DFT results

AlGaAs2(001) contacted by Ti3SiC2 was studied in DFT (r2SCAN), where its interface energy equals -0.61 J/m². P63/mmc YSF(10-10) on P4mm BaTiO3(110) was studied in r2SCAN+rVV10, where its work of separation equals 1.28 J/m², its shortest distance across equals 1.97 Å and its interface dipole equals 1.77 eV. an a-Sc0.9P0.1O1.6/GaN gate stack was studied in r2SCAN with hybrid band edges (remark: a learned potential made the glass; this method failed a lab check: barrier for electrons), where its electron barrier equals 2.111 eV. Pm-3m Ca3BiN(110) on Pnma LaYO3(100) was studied in r2SCAN+rVV10, where its work of separation equals 0.79 J/m², its shortest distance across equals 2.23 Å and its interface dipole equals -0.17 eV. Within r2SCAN+rVV10, R3m MoS2(0001) on P63mc ZnO(0001)A is found to have a work of separation of 0.61 J/m², a shortest distance across of 2.60 Å and an interface dipole of -0.20 eV. Within r2SCAN+rVV10 with HSE06 band edges, Sn(100) on Sc2Si2O7(111) (thortveitite structure) is found to have an electron barrier of 2.21 eV. monolayer antimonene on Mg(10-10) was studied in r2SCAN+rVV10 with HSE06 band edges (remark: the sheet didn't stay whole; this method failed a lab check: a barrier's change between two contacts, against spectra), where its electron barrier equals 0.79 eV and its hole barrier equals 0.679 eV. Within HSE06 + spin-orbit coupling, an InxGa1−xSb (x = 0.875)/InAs1−xSbx (x = 0.8125) heterostructure on In0.875Ga0.125Sb(001) (remark: a layer has next to no gap) is found to have an electron barrier from the first layer into the second of -0.166 eV, a hole barrier from the first layer into the second of 0.058 eV, a calculated first layer's gap of 0.051 eV and a calculated second layer's gap of -0.057 eV. Si(001) contacted by IrSi, with Al segregation was studied in r2SCAN with HSE06 band edges (remark: this method failed its lab check), where its electron barrier equals 0.67 eV and its hole barrier equals 0.45 eV. an a-La0.8Zr0.2O1.6/Si3Ge gate stack was studied in DFT (r2SCAN) (remark: a learned potential made the glass; this method failed its lab check), where its insulator density equals 6.028 g/cm³ and its insulator's optical permittivity equals 4.279. GaN(000-1) contacted by MgAu was studied in DFT (r2SCAN), where its interface energy equals 1.21 J/m². GaN(000-1) contacted by NbC was studied in DFT (r2SCAN), where its interface energy equals -0.13 J/m².